Calculated properties

According to RPBE//r2SCAN+rVV10, the ligand transfer F* + Zn(CH3)2 → CH3* + ZnF(CH3), which hands CH3 to a top Al atom (originally bonded to 2 O and 2 F) on amorphous Al₂O₃ with 7.2 F/nm² (1.11 nm² cell) (remark: r2SCAN+rVV10 missed its lab check on barriers; a more strongly bound state lies off this path; one patch of a glass that a learned potential made; the surface is metastable, as it has a lower form) has a max_(i<j) (E_j − E_i) along the reaction path, including desorption of 0.77 eV.
According to PBEsol, the band of the Mo-Cl stretch of Cl bonded to Ir and Mo (one mode per cell) at the reacting site after the step MoO2Cl2 → MoOCl2* + O* on clean (111) surface of iridium (1.0 nm² cell) (remark: not checked against measurements; the product may have lower forms) has an absolute IR intensity A per cell (E-field perpendicular to the surface) of 4.2 km/mol.
According to PBEsol, Cl diffusion along the coincidence interface of Mo(110) with Ta-terminated WC-type TaN(0001) (matched at 15:14 surface cells, rotated by 0.4°, TaN strained by 1.4% and -0.7%) (remark: the same calculation in r2SCAN missed its lab check; an idealized interface) has an energy of substitutional Cl above the most favourable Cl configuration there of 0.00 eV and an energy of interstitial or interstitialcy Cl above the most favourable Cl configuration there of 0.58 eV.
At the level of a mean-field microkinetic model on rev-vdW-DF2 (worse than guessing on published processes), MoF₅/SiH₄ thermal ALD of MoSi₂ on Mo/Si-terminated tetragonal MoSi₂(110) (doses: 10 Pa for 2 s then 100 Pa for 10 s, with 5 s purges) (remark: this model missed its lab check; growth from the precursor alone may be false; some by-products' volatility is assumed; by-products leave only because the model's crowding weakens their binding; a dose's limit may be the assumed depth at some temperatures) shows a maximum deposition temperature within the ALD window, scanned from 50 to 400 °C of 400 °C.
At the LAK level, Mg3Pt (space group P63cm) (r2SCAN structure) shows a resistivity–mean free path product for transport along a, constant-λ approximation of 14.8 ×10⁻¹⁶ Ω m², a ρ₀λ product along c (constant mean free path approximation) of 13.4 ×10⁻¹⁶ Ω m² and a resistivity scaling figure of merit ρλ (constant-λ approximation, from orientation-averaged σ) of 14.3 ×10⁻¹⁶ Ω m².
At the r2SCAN level, a free-standing 1.06 nm thick (100) film of TiN (space group Fm-3m) (5 atomic layers, with 5.6 F atoms/nm² adsorbed in an ordered layer on the top face) shows an optimized spacing between layers 1 and 2, counted from the top surface of 2.138 Å, an optimized spacing between layers 2 and 3, counted from the top surface of 2.138 Å and an optimized spacing between layers 3 and 4, counted from the top surface of 2.125 Å.
According to HSE06, the Ir interstitial (Irᵢ) in β-N₄Si₃ (charge +2, spin 1/2, about Ci symmetry, nucleus: Si with 4 N at 1.72 to 1.81 Å, 3.45 Å from the atom with the most spin, mean of 2 alike) has a spin density integrated over the atom's Voronoi cell of 0.000 electrons.
According to r2SCAN+rVV10, a wurtzite Al₀.₆₇Sc₀.₃₃N(0001) thin-film capacitor with its top and bottom Mo(110) electrodes shorted together (8 cation planes thick, ordered alloy with zigzag chains of the rarer cation, bcc Mo strained to fit the film, single domain, with In in place of all the outermost cations at its top interface, at the top electrode) (remark: this method missed its lab check; an interface reacted; includes any change in the interface's bonding) has a change in electron Schottky barrier height on polarization reversal (P away from minus toward the electrode) of 0.37 eV and an effective screening length λ of 0.016 Å.
According to r2SCAN-D4/SMD//B3LYP-D4, the oxidative attack of H₂O₂ on the Al–As bond of the Al(OH)₂(H₂O)–AsH₂ cluster model of AlAs in water (3 further explicit waters, etchant at 1 mol/L, multistep oxidation) (remark: this method missed its lab check; the metal has fewer neighbors than in many solids, so may react far more easily than its film; the metal may hold too few waters; ωB97M-V's barriers on metals are below measured ones) has a free energy of activation ΔG_act (25 °C, max. rise from reactants or any prior minimum) of 21.9 kJ/mol and a log10 k (Eyring, per bond, k in s⁻¹, 25 °C, 1 M etchant) of 9.0.
At the harmonic transition-state theory on r2SCAN+rVV10//rev-vdW-DF2 level, the reaction Ru(CH2CHCHCH2)(PhEt)* + O* → Ru(CH2CHCHCH)(PhEt)* + OH* on Ru(0001) precovered with 7.5 O per nm² (1.59 nm² cell, PhEt: ethylbenzene) (remark: the same calculation in rev-vdW-DF2 missed its lab check on clean surfaces' barriers; an adsorbate's ring lies on the surface, and has nearly left its metal; an adsorbed state may be short-lived; the barrier may be far too high, as the path may not begin at the reactant's lowest pose; may be too fast, as any rise to the separated fragments isn't counted) shows a log10 of the forward rate constant in site⁻¹ s⁻¹ at 200 °C and unit coverages of -5.3, a log10 of the forward rate constant in site⁻¹ s⁻¹ at 300 °C and unit coverages of -2.0 and a log10 of the forward rate constant in site⁻¹ s⁻¹ at 400 °C and unit coverages of 0.2.
At the rev-vdW-DF2 level, Zr in place of one Si atom 2.6 Å below the Si-terminated MnP-type RhSi(011) surface (axes b < a < c) (remark: this method missed its lab check on pure metals; reference state: a whole plane shifted sideways, so it may depend on the slab's size) shows an E_segr from a like site at 4.2 Å depth to this site (negative if exothermic) of -0.87 eV.
At the r2SCAN level, an O atom (of a hydroxyl; neighbours Zn at 2.01 Å (which has 4 O), Ga at 2.01 Å (5 O); H at 0.966 Å; 0.97 Å from the defect) at interstitial H (charge +1; as a hydroxyl; nearest metals Ga at 2.4 Å, Ga at 2.4 Å, Zn at 2.4 Å, Ga at 2.8 Å and Zn at 3.1 Å) in amorphous In-Ga-Zn oxide (In:Ga:Zn = 1:4:1) (remark: such values missed their lab check; a learned potential made the glass) shows a NQCC C_Q for ¹⁷O of -6.07 MHz and a η (EFG) of 0.83.
According to RPBE//r2SCAN+rVV10, the reaction Cd* + 2 F* + 2 SiH4(g) → Cd vacancy + CdH2(g) + 2 SiH3F(g) at a top Cd atom (originally bonded to 7 F) on CdF₂(111) facet (1.50 nm² cell) (remark: r2SCAN+rVV10 missed its lab check on which materials etch) has an overall reaction energy, normalized per atom removed of 0.85 eV.
At the ωB97M-V//ωB97X-D3(BJ) level, an intermediate of the gas-phase silylation Rh(acac)(cod) + SiH2Cl2 → Rh(SiHCl2)(cod) + Hacac (singlet, whose only reacting bonds are the old Rh-O and the new Rh-Si; Hacac: acetylacetone (enol), acac: acetylacetonate, cod: 1,5-cyclooctadiene) (remark: not checked against measurements) shows a relative enthalpy at 298 K (vs. separated reactants) of -25.4 kJ/mol.
According to r2SCAN, a Zn atom (bonded to 4 O; 1.83 Å from the defect) at an O vacancy (charge +2; the missing O was bonded to 2 Ga and 1 Zn; nearest metals Zn at 1.8 Å, Ga at 2.0 Å, Ga at 2.4 Å, Ga at 3.0 Å and Zn at 3.2 Å) in a-GaZnO (Ga:Zn = 1:1) (remark: such values missed their lab check; a learned potential made the glass) has a zinc-67 quadrupolar coupling C_Q of 33.5 MHz and a η (EFG) of 0.45.
According to r2SCAN-D4//ωB97X-D3(BJ), the gas-phase ion-pair formation e⁻ + WHEt5 → WHEt4⁺ (rearranged) + C2H5⁻ + e⁻ (remark: not checked against measurements; a ground state's spin is unsure) has a thermodynamic threshold energy at 0 K of 7.77 eV.